With r²SCAN, we obtain for Hf diffusion by exchange with a vacancy in iridium oxide IrO2 [P4_2/mnm, No. 136] (Ir sublattice, paired with V_Ir, rich limits at the elemental references or the onset of spontaneous vacancy formation, other compounds not considered) (remark: this method missed its lab check; a structure wasn't relaxed in its final electronic state; diffusion in real samples may be far faster) a diffusion activation energy at the equilibrium vacancy concentration under Ir-rich conditions of 8.67 eV and a diffusion activation energy at the equilibrium vacancy concentration under O-rich conditions of 5.81 eV. With r²SCAN, we obtain for Cu diffusion by exchange with a vacancy in AuAl2 intermetallic [Fm-3m, No. 225] (Al sublattice, paired with V_Al, rich limits at the elemental references or the onset of spontaneous vacancy formation, other compounds not considered) (remark: this method missed its lab check; an upper bound; diffusion in real samples may be far faster) a diffusion activation energy at the equilibrium vacancy concentration under Au-rich conditions of 2.17 eV and a diffusion activation energy at the equilibrium vacancy concentration under Al-rich conditions of 2.89 eV. Calculations on Ta diffusion by exchange with a vacancy in ScAl intermetallic [Pm-3m, No. 221] (Sc sublattice, paired with V_Sc, rich limits at the elemental references or the onset of spontaneous vacancy formation, other compounds not considered) with optB86b-vdW on r²SCAN geometries (remark: the same calculation in r2SCAN missed its lab check; diffusion in real samples may be far faster) yield a diffusion activation energy at the equilibrium vacancy concentration under Sc-rich conditions of 2.75 eV and a diffusion activation energy at the equilibrium vacancy concentration under Al-rich conditions of 1.79 eV. With PBEsol on r²SCAN geometries, we obtain for Os diffusion by exchange with a vacancy in hafnium carbide HfC [Fm-3m, No. 225] (C sublattice, paired with V_C, rich limits at the elemental references or the onset of spontaneous vacancy formation, other compounds not considered) (remark: the same calculation in r2SCAN missed its lab check; diffusion in real samples may be far faster) a diffusion activation energy at the equilibrium vacancy concentration under Hf-rich conditions of 1.95 eV and a diffusion activation energy at the equilibrium vacancy concentration under C-rich conditions of 3.16 eV.